At the r²SCAN+U (U by linear response) level, Ni3Ti5Cl24 (space group C2/m) (element: Ti) shows a r2SCAN+U band gap (own U, no V) of 2.79 eV.